* the gas-phase abstraction RhF6 + GeH3 → RhF5 + GeH3F: ωB97M-V//ωB97X-D3(BJ) (remark: this method missed its lab check on transition metals' reaction enthalpies) reaction enthalpy ΔHr (298 K) -379.6 kJ/mol, molar Gibbs energy change on reaction at 100 °C and a pressure of 1 bar -389.9 kJ/mol, molar Gibbs energy change on reaction at 200 °C and a pressure of 1 bar -392.4 kJ/mol, molar Gibbs energy change on reaction at 300 °C and a pressure of 1 bar -394.9 kJ/mol, molar Gibbs energy change on reaction at 400 °C and a pressure of 1 bar -397.3 kJ/mol
* elementary reaction cyclo[CH(SiH)CHCHCHCH]_ads → cyclo[CH(Si)CHCHCHCH]_ads + H_ads over Si/Ti-terminated C54-type TiSi2(131) (axis setting a < b < c): harmonic transition-state theory on r2SCAN+rVV10//rev-vdW-DF2 (remark: the same calculation in rev-vdW-DF2 missed its lab check on barriers) log10 of the forward rate constant in s⁻¹ at 200 °C 9.7, log10 of the forward rate constant in s⁻¹ at 300 °C 10.3, log10 of the forward rate constant in s⁻¹ at 400 °C 10.8, base-10 logarithm of the per-site reverse rate constant in s⁻¹ at 300 °C and unit coverages 10.3
* AlN (aluminum nitride), Zr_Al-N_i, charge -1, spin 1/2, about C1 symmetry, nucleus: Al with 5 N at 1.89 to 1.97 Å, 1.89 Å from the atom with the most spin: DD-PBE0 on HSE06 geometries (remark: this charge is never the stable one; the isotropic part lacks core polarization) ²⁷Al isotropic hyperfine coupling constant -30.5 MHz, ²⁷Al dipolar hyperfine coupling b (A∥ = a_iso + 2b) 2.26 MHz
* zinc-blende GaAs [F-43m], Mn on Ga's site, charge -1, spin 5/2, about Td symmetry, nucleus: Ga with 4 As at 2.42 to 2.47 Å, 4.02 Å from the atom with the most spin, mean of 12 alike: DD-PBE0 on HSE06 geometries (remark: the isotropic part lacks core polarization) ⁶⁹Ga isotropic hyperfine coupling 15.4 MHz, b(⁶⁹Ga) (axial hf term, A∥ = a + 2b) 0.63 MHz
* bare tungsten (110) substrate, band of the C-C stretch of CH bonded to two C and Ru (mixed with the bend of CH bonded to two C and Ru; the higher in wavenumber of 2 such; 2 modes per cell) at the reacting site after the step RuCp2 → Ru(C5H5)* + C5H5*, computational cell 1.1 nm² in area: rev-vdW-DF2 (remark: such values missed their lab check in r2SCAN+rVV10; the product may have lower forms) intensity-weighted average harmonic wavenumber 1338 cm⁻¹
* p(2×1)-O/Mo(110) (0.5 ML, threefold hollow), O atom (in C12H10Co2O6; bonded to C, and to 2 Mo of the surface) of reacted dicobalt hexacarbonyl tert-butylacetylene (rearranged), θ = 0.55 nm⁻²: PBEsol ΔSCF on r2SCAN+rVV10 geometries (remark: its lab check passed, but had no case like this; other products may be lower) BE(O 1s) relative to the Fermi edge with single-line experimental calibration 531.73 eV
* Si vacancy near the interface of HfO2/SiO2 on Si0.75Ge0.25(001) strained in-plane to Si, interface 4 (SiO2 at the lower (001) face of Si0.75Ge0.25), 3.1 Å into Si0.75Ge0.25, bonded to 2 Ge + 2 Si: HISS (remark: one site in one model; not converged with the cell's size; the same calculation in HSE06 missed its lab check) ε(-1/-2) − E_VBM, Si0.75Ge0.25 1.04 eV
* amorphous Ga-Zn-O with Ga:Zn = 1:1, O atom (bonded to 3 Ga at 1.85 to 1.95 Å), defect-free quenched configuration #7: LAK on r2SCAN geometries (remark: such values missed their lab check; a learned potential made the glass) NQCC C_Q for ¹⁷O 4.09 MHz
* am-HfO2 with a surface F concentration of 6.7 at./nm², C atom (bonded to 3 H and Si; one of 3 alike) of intact adsorbed SiHMe3, θ = 0.84 nm⁻²: r2SCAN ΔSCF on r2SCAN+rVV10 geometries (remark: not checked against measurements; one small patch, and a learned potential made the glass; the surface is metastable, as it has a lower form) core-level C 1s binding-energy shift (relative to C bonded to 3 H and Si in gaseous SiHMe3) -0.04 eV, initial-state part of the C 1s shift (relative to C bonded to 3 H and Si in gaseous SiHMe3) 1.15 eV, final-state (screening) part of the C 1s shift (relative to C bonded to 3 H and Si in gaseous SiHMe3) -1.19 eV
* HfZrO4 (hafnium zirconium oxide) [Cmmm], Pd_Hf center: G₀W₀@r2SCAN + r2SCAN relaxation energies (remark: less sure for a partly filled d or f shell; a charge may not be stable; the host's gap may be too narrow; not converged with the cell's size; not checked against measurements) acceptor ionization energy (0/−) 2.44 eV
* bare (100) surface of MgO, ordered monolayer of the phosphonic acid C6H7O3P (R-PO(OH)2 → RPO3H* + H*, R = phenyl, H* on a surface anion), 2-molecule cell, 3.25 molecules/nm²: BEEF-vdW on rev-vdW-DF2 geometries (remark: not checked against measurements) per-molecule reaction energy ΔEr (from the uncoated surface and gaseous reactant, ΔEr < 0 favorable) -2.23 eV
* 4H-SiC [P63mc], Al on Si's site next to interstitial F, 4H polytype, charge -1, spin 1/2, on the hexagonal site of Si, about C1 symmetry, nucleus: Si with 1 F at 1.83 Å and 4 C at 1.90 to 1.93 Å, 1.9 Å from the atom with the most spin: DFT-HSE06 (remark: this charge is never the stable one; the isotropic part lacks core polarization) ²⁹Si HFC Axx (principal value of smallest magnitude) 19.9 MHz, ²⁹Si hyperfine parameter A2 (principal values ordered by magnitude) 20.8 MHz, ²⁹Si A-tensor eigenvalue of greatest magnitude 22.8 MHz
* adsorbate-free Ru(0001) surface, ordered monolayer of the carboxylic acid C8H8O2 (R-COOH → RCOO* + ½ H2, R = benzyl): r2SCAN+rVV10 on rev-vdW-DF2 geometries (remark: not checked against measurements; a small difference, which magnifies errors) reaction energy per additional molecule as coverage goes from 3.17 to 3.97 nm⁻² (negative if favourable) -2.6 eV, reaction energy per additional molecule as coverage goes from 3.97 to 4.54 nm⁻² (negative if favourable) -0.1 eV
* GaN(0001) at θ(F) = 0.75 ML with respect to top-layer Ga, with 1.0 × 10¹⁴ HF cm⁻² adsorbed, removal of one surface atom as GaF3(g), periodic surface cell, 1.05 nm² in area: HSE06//r2SCAN+rVV10 (remark: not checked against measurements; an upper bound; the polar slab has an unscreened field) minimum removal energy over the sites sampled, any ligands coming from the surface 4.91 eV
* non-crystalline Ta3N5, one Ar atom: transition-state theory on r2SCAN+rVV10 (remark: not checked against measurements; a learned potential made the glass; uncertain by an order of magnitude or more; a real film may be far more permeable; in some cells a lower path may be missing, or what the saddle joins is unconfirmed, or the barrier is only a lower bound for its path) median log10 gas permeability over 5 cells (mol·m⁻¹·s⁻¹·Pa⁻¹, dilute limit, 25 °C) -111.3, median log10 gas permeability over 5 cells (mol·m⁻¹·s⁻¹·Pa⁻¹, dilute limit, 200 °C) -75.5, median log10 gas permeability over 5 cells (mol·m⁻¹·s⁻¹·Pa⁻¹, dilute limit, 400 °C) -57.3
* gas-phase protonolysis of the In–Cp bond in CpIn by HI, giving InI + CpH: PW6B95-D3(BJ)//ωB97X-D3(BJ) (remark: the same calculation in ωB97M-V missed its lab check on activation energies) 298 K activation enthalpy for the singlet channel measured from the separated-reactant asymptote 30.4 kJ/mol
* amorphous Si3N4 with 4.3 NH2 and 4.3 NH per nm², reaction NH2* + H2S → SH* + NH3 (surface group's replacement), simulation box cross-sectional area: 1.16 nm2: r2SCAN+rVV10 (remark: its edge-sharing tetrahedra may be unusually reactive; one patch of a glass that a learned potential made) final length of the Si-S bond formed in the reaction 2.16 Å
* otherwise adsorbate-free Si0.5Ge0.5(001) 2×1 surface, epitaxially strained to Si (−2.0%), reaction SiCl3* → SiCl2* + Cl* (decomposition of an adsorbed fragment; the group's Cl moves to a surface Si atom that is two bonds from its site, and its Si atom bonds to a surface Ge atom that is two bonds from its site) at the two atoms of one dimer (Si-SiCl3 and Si-Cl), slab model with a 2.36 nm² lateral cell: transition-state theory on r2SCAN+rVV10 (remark: this method missed its lab check on barriers; a state with two lone dangling bonds may have a lower, spin-polarized form; one random arrangement of the alloy) log10 k (k in s⁻¹) at 400 °C 7.4
* amorphous Ga2O3 (a-Ga2O3), H atom (neighbours Ga at 1.55 Å (which has 4 O), Ga at 1.95 Å (3 O); nearest O at 2.54 and 2.55 Å) at an O vacancy holding one H (charge -1; as H on metal; the missing O was bonded to 3 Ga; nearest metals Ga at 1.5 Å, Ga at 1.8 Å, Ga at 2.2 Å, Ga at 3.3 Å and Ga at 3.4 Å): LAK on r2SCAN geometries (remark: such values missed their lab check, which had only other elements; a learned potential made the glass; metals trap two of the electrons) quadrupolar coupling C_Q(²H) 0.087 MHz, electric field gradient asymmetry parameter 0.20
* amorphous Ga-Zn-O with Ga:Zn = 1:2, O atom (bonded to 4 Zn; 3.39 Å from the defect) at an O vacancy with one H 4.0 Å away (charge -1; as H on metal; the missing O was bonded to 1 Ga and 2 Zn; the metals nearest to the vacant site are Zn at 1.4 Å, Zn at 1.7 Å, Ga at 2.1 Å, Ga at 3.1 Å and Zn at 3.2 Å): HSE06 on r2SCAN geometries (remark: such values missed their lab check; a learned potential made the glass; metals trap two of the electrons, and in HSE06 such forms are almost never as stable as charge +1) NQCC C_Q for ¹⁷O 2.67 MHz
* amorphous In-Ga-O with In:Ga = 1:5, O atom (bonded to 1 In and 3 Ga at 1.89 to 2.20 Å), defect-free quenched configuration #4: r2SCAN with semicore states (remark: such values missed their lab check; a learned potential made the glass) NQCC C_Q for ¹⁷O 3.60 MHz
* bare Ir(111) slab, surface Ir atom (bonded to 9 Ir, and to C of the adsorbate; level with the adsorbate-free surface's top heavy atom) beside intact adsorbed (1,3-cyclohexadiene)(methylcyclopentadienyl)iridium, θ = 0.98 nm⁻²: r2SCAN ΔSCF on r2SCAN+rVV10 geometries (remark: its lab check passed, but had no case like this; partly dissociated, with a bond stretched by over 18%) BE(Ir 4f7/2) relative to the Fermi edge with single-line experimental calibration 60.51 eV, Ir 4f7/2 chemical shift referenced to the substrate's own Ir 4f7/2 line -0.30 eV, Ir 4f7/2 initial-state shift vs. the substrate line -0.42 eV, final-state (screening) contribution to the Ir 4f7/2 binding energy shift from the substrate line 0.12 eV
* α-cristobalite SiO2(101) with 4.9 single silanols per nm², band of the O-C stretch of CH3 bonded to O (mixed with the Si-O stretch of O bonded to C and Si; 3 modes per cell) at the reacting site after the step O-H* + Si(nPr)(OMe)3 → O-Si(OMe)3* + C3H8, 1.6 nm² cell: r2SCAN+rVV10 (remark: such values missed their lab check in r2SCAN+rVV10; the product may have lower forms) intensity-weighted average harmonic wavenumber 1096 cm⁻¹, harmonic wavenumber ν̃ of the deuterated analogue (D instead of H) 1109 cm⁻¹
* nitrogen substituting for oxygen together with added hydrogen near the amorphous Al2O3/amorphous In3GaZn2O8 interface, at a depth of 0.1 Å in amorphous In3GaZn2O8 from interface 1: DFT-HSE06 (remark: one site in one model; a metastable level; the passivant doesn't stay bonded at the defect; includes a wider rearrangement of the stack; this method missed its lab check) +3/+2 trap level above the valence band edge of amorphous In3GaZn2O8 1.16 eV
* gaseous GeFI2, name: fluorodiiodogermyl radical: G0W0@ωB97X-D3(BJ)//ωB97X-D3(BJ) (remark: not checked against measurements) binding energy of occupied level 1 counted down from the HOMO, degenerate levels counted once 9.1 eV, binding energy of occupied level 2 counted down from the HOMO, degenerate levels counted once 10.1 eV, binding energy of occupied level 3 counted down from the HOMO, degenerate levels counted once 10.4 eV, binding energy of occupied level 4 counted down from the HOMO, degenerate levels counted once 10.7 eV, binding energy of occupied level 5 counted down from the HOMO, degenerate levels counted once 10.8 eV, binding energy of occupied level 6 counted down from the HOMO, degenerate levels counted once 11.2 eV
* bare Co(0001) slab, C atom (in C2H5Zn; bonded to 2 H, C and Zn) of the adsorbed product of the step ZnEt2 → ZnEt* + Et*, θ = 1.19 nm⁻²: r2SCAN+rVV10 (remark: the product may have lower forms) internuclear distance of the carbon-hydrogen bond 1.09 Å, bonded C–C distance 1.53 Å, internuclear distance of the carbon-zinc bond 1.96 Å, z coordinate relative to the highest non-hydrogen atom of the slab without adsorbate 4.0 Å
* ligand redistribution ScCl3(g) + BBr3(g) → ScBrCl2(g) + BBr2Cl(g): r2SCAN-D4//ωB97X-D3(BJ) (remark: not checked against measurements) reaction enthalpy ΔHr (298 K) -12.1 kJ/mol
* amorphous In-Zn-O with In:Zn = 1:1, O atom (of a hydroxyl; neighbours Zn at 1.98 Å (which has 3 O), In at 2.30 Å (6 O), Zn at 2.40 Å (5 O); H at 0.991 Å; 0.99 Å from the defect) at interstitial H (charge -1; as a hydroxyl; nearest metals Zn at 2.3 Å, In at 2.5 Å, Zn at 2.5 Å, Zn at 2.7 Å and In at 3.0 Å): DFT-r2SCAN (remark: such values missed their lab check; a learned potential made the glass; it may ionize in a larger cell; metals trap two of the electrons, and in HSE06 such forms are almost never as stable as charge +1; includes a lasting rearrangement of the glass) NQCC C_Q for ¹⁷O 5.22 MHz, electric field gradient asymmetry parameter 0.68
* Pt2Al3 [P-3m1], free-standing 1.04 nm thick (0001) film, 10 atomic layers, both faces Al-terminated and cut 0.97 Å above the next Pt layer, 300 K, current along [11-20]: PBEsol + non-self-consistent spin-orbit coupling on rescaled r2SCAN geometries (remark: not checked against measurements) ballistic electrical conductance per unit transverse length 6.11 G₀/nm, conductance per unit cross-section in the ballistic limit 0.456 ×10¹⁵ S/m², ratio of ballistic conductance per cross-sectional area to that of the bulk 0.955, electrical conductivity normalized to the bulk value for the same constant relaxation time 0.937
* amorphous oxide with a metal composition of In:Ga:Zn = 2:3:1, In atom (bonded to 6 O; 3.45 Å from the defect) at an O vacancy with one H 2.6 Å away (charge -1; as H on metal; the missing O was bonded to 3 In; the metals nearest to the vacant site are In at 1.5 Å, In at 2.0 Å, In at 2.3 Å, Ga at 3.1 Å and Zn at 3.2 Å): DFT-r2SCAN (remark: not checked against measurements; a learned potential made the glass; metals trap two of the electrons, and in HSE06 such forms are almost never as stable as charge +1; without the cell's charged background, about 0.2 eV higher per unit of positive charge; with the core hole its sign may differ) initial-state chemical shift of the In 1s binding energy from its mean in the defect-free film 0.11 eV, initial-state In 1s core-level shift (CLS) from the same atom's binding energy in the pristine structure 0.06 eV
* Ge4SeS3 [P-1], Rh on Ge's site, an ordered alloy, on the 2i site with 2 S + 1 Se neighbours at a mean 2.48 Å: DFT-HSE06 (remark: a lower state may be missing) highest thermodynamically stable charge state 1 e, lowest stable charge state -3 e
* amorphous oxide with a metal composition of In:Ga:Zn = 1:3:2, O atom (neighbours Ga at 1.81 Å (which has 4 O), Zn at 1.89 Å (4 O), In at 2.17 Å (5 O)), sample 7, generated by quenching, no defect introduced, smeared by 1 eV, energy axis anchored to the peak position measured for ZnO: r2SCAN with half a core hole (remark: such values missed their lab check; a learned potential made the glass) O K-edge onset energy (σ = 0.25 Mb) 531.85 eV, centroid energy of the O K-edge absorption spectrum between 528 and 548 eV 538.83 eV, O K-edge absorption peak energy (single peak) 537.4 eV